Calculated properties

1. a parallel bilayer of GaSe-type AlSe on PtSe2 sliding from AbC AbbA to AbC BccB stacking, sites lettered from the bottom, anions in capitals, strained to a common lattice: optB86b-vdW (remark: not checked against measurements) cell parameter a 3.730 Å, Δ(V_vac,top − V_vac,bottom) -106.6 mV, switchable out-of-plane polarization P_2D (half the absolute change in dipole per area) 0.472 pC/m
2. In-Ga-Zn oxide (amorphous, 2:3:1 metal atomic ratio), O atom (of a hydroxyl; neighbours Ga at 2.03 Å (which has 6 O), Zn at 2.12 Å (5 O), In at 2.20 Å (6 O); H at 1.008 Å; 1.01 Å from the defect) at interstitial H (charge -1; as a hydroxyl; nearest metals Zn at 2.3 Å, Zn at 2.4 Å, In at 2.6 Å, Ga at 2.6 Å and Ga at 2.7 Å): LAK on r2SCAN geometries (remark: such values missed their lab check; a learned potential made the glass; metals trap two of the electrons, and in HSE06 such forms are almost never as stable as charge +1; includes a lasting rearrangement of the glass) NQCC C_Q for ¹⁷O -3.87 MHz, η_Q 0.48
3. corundum (aluminum oxide), Zr_Al–La_Al, charge +2, spin 1/2, about C1 symmetry, nucleus: O with 3 Al at 1.87 to 1.94 Å, 1 O at 2.09 Å and 1 La at 2.21 Å, 2.09 Å from the atom with the most spin: r2SCAN on HSE06 geometries C_Q(¹⁷O) -4.85 MHz, N↑ − N↓ in the atom's Voronoi cell 0.345 electrons
4. P21/c monoclinic phase of HfO2 with Ho dopants at 18.8% of cation sites and charge-neutralizing O vacancies at 4.69% of sites, no applied stress, one SQS realization with cell contents Hf26Ho6O61: r2SCAN meta-GGA (remark: not checked against measurements; 4f levels left out) calculated E_g (counting any defect levels) 4.31 eV
5. defect complex of an oxygen vacancy and an added hydrogen atom near the a-La2O3/a-SiO2 heterointerface, 0.5 angstroms inside the La2O3 (amorphous) from interface 1: HSE06 hybrid DFT (remark: one site in one model; a metastable level; the passivant doesn't stay bonded at the defect; a nearby site is lower; a lower state of another sort isn't counted; includes a wider rearrangement of the stack; an unsure charge correction; this method missed its lab check) E_t − E_v (+3/+2), a-La2O3 1.67 eV
6. alpha-quartz silica (space group P3221), Li_i–B_Si, charge +1, spin 1/2, about C1 symmetry, nucleus: O with 1 Si at 1.67 Å and 1 Li at 1.90 Å, with the most spin: r2SCAN on HSE06 geometries (remark: in a test radical the isotropic part was over 25% off the all-electron value) ¹⁷O A_iso -94.6 MHz, anisotropic ¹⁷O hyperfine coupling constant b (A∥ = a + 2b) -127 MHz
7. O vacancy with added 2 H near the interface of HfO2/SiO2 on Si(001), 0.1 Å from the upper (001) face of Si, interface 1, into amorphous SiO2: r2SCAN meta-GGA (remark: one site in one model; not checked against measurements) reaction energy ΔE for passivation with a reservoir of H2 molecules (Fermi level in the middle of the silicon band gap, negative when exothermic) -0.12 eV
8. diffusion of C along the (10-13)[1-210] symmetric tilt GB in hcp Ru: r2SCAN meta-GGA (remark: this method missed its lab check) Q = E_f + E_m along [1-210] (E_f = 0 if no defect must form) 1.60 eV, Q = E_f + E_m along [30-3-2] (E_f = 0 if no defect must form) 2.55 eV, activation energy in the easiest direction minus the bulk value 0.15 eV, activation energy in the easiest direction minus the bulk value, plus the segregation energy -1.19 eV
9. beta-Ga2O3 (space group C2/m), Pb on Ga's site, on the Ga site with 6 O neighbours at a mean 2.00 Å, net spin 1 μB at charge 0 and 0 μB at charge -1: HISS (remark: one charge is never the lowest (negative U); such barriers missed their lab check, and real ones can be far lower) classical electron capture barrier at charge 0 from the configuration coordinate diagram 0.01 eV, E_b (Marcus), electron capture, q = 0 0.01 eV
10. Si(111), with one OH on each top Si atom, ordered monolayer of the aminosilane C12H29NSi (O-H* + R-SiMe2(NMe2) → O-SiMe2R* + HNMe2, R = octyl), 2.23 × 10¹⁴ molecules/cm², 2 per cell: rev-vdW-DF2 (remark: this kind of calculation missed its lab check) adlayer thickness from the outermost atom of the uncoated surface to that of the adsorbates, disregarding hydrogen 7.8 Å
11. regular silicon–oxygen bond near the interface of HfO2/SiO2 on Si0.75Ge0.25(001) strained to silicon, 1.7 Å into the amorphous SiO2 from interface 1, the upper (001) face of Si0.75Ge0.25 against SiO2, total charge 0, reaction: among the atoms of Si-O + H2, a step that breaks Hf-H and H-H and forms O-H and Si-H: RPBE (remark: one path at one site in one model; not checked against measurements) ΔE = E_final − E_initial 2.01 eV
12. bare Ge(111)-(2×2) surface with adatoms, reaction PH2C(CH3)3(g) → PH2* + C(CH3)3* (dissociative adsorption; PH2 goes to the Ge rest atom and C(CH3)3 to the Ge adatom) at an adatom and the nearest rest atom (bare Ge and bare Ge), surface cell area 1.66 nm²: HSE06-D3(BJ)//r2SCAN+rVV10 (remark: r2SCAN+rVV10 missed its lab check on barriers) E_a (relative to the adsorbed state) 1.70 eV, apparent activation energy (TS relative to the separated reactants) 0.62 eV, energetic span of the reaction path (largest rise from any state to a later one) 1.70 eV
13. Al-doped InAs (F-43m, 5.6×10²⁰ cm⁻³, 3.12% of In sites substituted), neutral dopants in a periodic supercell, lattice constants fixed at the undoped r2SCAN+rVV10 values, without SOC: r2SCAN meta-GGA (remark: not checked against measurements) number of itinerant carriers in the host bands per dopant 0.00
14. zinc-blende Si0.5Ge0.5, Mn_Si, an ordered alloy, charge 0, spin 3/2, about C3v symmetry, nucleus: Si with 4 Ge at 2.40 to 2.41 Å, 3.92 Å from the atom with the most spin, mean of 6 alike: r2SCAN on HSE06 geometries (remark: may be spin-contaminated; sensitive to the k-mesh) N↑ − N↓ in the atom's Voronoi cell -0.016 electrons
15. the gas-phase ligand exchange ZrF4 + SiH2I2 → ZrF3I + SiH2FI: ωB97X-D3(BJ) entropy of activation at 298 K and 1 bar (singlet pathway, from separated reactants) -160.6 J/(mol K), ZPE contribution to ΔH‡ relative to the separated reactants on the singlet surface 3.6 kJ mol⁻¹
16. the reaction CH3CCHCCH3* → CH3CCHCCH2* + H* on Co/Si-terminated CoSi2(110): rev-vdW-DF2 (remark: not checked against measurements) energy of reaction with all species adsorbed separately 0.36 eV
17. o-hafnia (space group Pca21), Zr_Hf–C_O, defect charge +1, O site with CN = 4, C1 point symmetry: RPBE at r2SCAN's lattice d(C–O) at the defect 1.452 Å
18. bare Mo(110), band of the Ga-C stretch of CH3 bonded to Ga (one mode per cell) at the reacting site after the step GaMe3 → GaMe2* + Me*, 1.1 nm² cell: rev-vdW-DF2 (remark: not checked against measurements; the product may have lower forms) IR band intensity per simulation cell (electric field along the surface normal) 5.4 km/mol
19. SiO2 on Si3N4, added As atom (bonded to 1 O at 1.80 Å and 2 N at 1.81 to 2.04 Å; 0.4 Å into the amorphous Si3N4 from the interface) at a Si dangling bond (backed by two N and one O) with As in place of the Si (charge 0; 0.4 Å into the amorphous Si3N4 from the interface) in a stack: r2SCAN ΔSCF on HSE06 geometries (remark: atoms' shifts narrowly missed their lab check; one small model of the interface) As 3d core-electron binding energy shift (ΔCEBE) from gas-phase AsH3 (vacuum-level reference) to the solid (amorphous Si3N4 VBM reference) -6.02 eV
20. zinc selenide (ZnSe), Ge_Zn, q = +2, no scattering by free electrons or holes: HSE06 (partly with r2SCAN force constants) + T-matrix and Boltzmann transport (remark: the same calculation in r2SCAN missed its lab check on dopants that give free carriers; the defect's scattering is probably a little low; the change in the bonds probably reaches beyond the atoms calculated) critical defect density n_c for a 10% loss of lattice thermal conductivity (LTC) at room temperature 3.4e+19 per cm³, critical defect density n_c for a 50% loss of lattice thermal conductivity (LTC) at room temperature 6.1e+20 per cm³
21. InGaZnO4 (amorphous, surface OH: 6.9 nm⁻²), band of the O-C stretch of CH2 bonded to C and O (mixed with the C-C stretch of CH3 bonded to C; 2 modes per cell) at the reacting site after the step O-H* + Si(OEt)4 → O-Si(OEt)3* + EtOH, 1.2 nm² supercell: r2SCAN+rVV10 (remark: one small patch, and a learned potential made the glass; the product may have lower forms) bond length averaged over the stretching bonds 1.441 Å, longitudinal Cartesian force constant between the bonded atoms 17.6 eV/Å², proportion of the band due to the named motion 53 %
22. tetragonal Al3Ru2 (space group I4/mmm), Re_Ru: r2SCAN meta-GGA (remark: not checked against measurements) Re impurity formation energy, referenced to bulk Re and bulk Ru 1.85 eV
23. amorphous Si3N4 with 4.3 NH2 and 4.3 NH per nm², Cl atom (bonded to Ta; accepting an H bond from N; one of 5 alike) of intact adsorbed TaCl5, coverage 0.86 per nm²: PBEsol ΔSCF on r2SCAN+rVV10 geometries (remark: not checked against measurements; one small patch, and a learned potential made the glass; the surface is metastable, as it has a lower form; a bond of the surface opens) core-level Cl 2p3/2 binding-energy shift relative to Cl bonded to Ta in gaseous TaCl5, a mean over 5 such atoms -3.37 eV
24. cubic yttria (space group Ia-3), V_O–Ge_Y, -1 charge state, on the yttrium site with 6 oxygen neighbors between 2.25 and 2.33 Å: r2SCAN meta-GGA (remark: such values missed their lab check) initial-state shift in O 1s core-electron binding energy (ΔCEBE) from its perfect-crystal value, for a single atom 2.3 Å from the defect center 0.43 eV, initial-state shift in O 1s core-electron binding energy (ΔCEBE) from its perfect-crystal value, for a single atom 2.4 Å from the defect center 0.37 eV, initial-state O 1s core-level shift (CLS) in binding energy vs. pristine bulk, mean over 2 atoms 2.9 Å from the defect centre -0.76 eV, initial-state shift in O 1s core-electron binding energy (ΔCEBE) from its perfect-crystal value, for a single atom 3.4 Å from the defect center -0.11 eV, initial-state shift in O 1s core-electron binding energy (ΔCEBE) from its perfect-crystal value, for a single atom 3.5 Å from the defect center 0.02 eV, initial-state shift in O 1s core-electron binding energy (ΔCEBE) from its perfect-crystal value, for a single atom 3.6 Å from the defect center -1.06 eV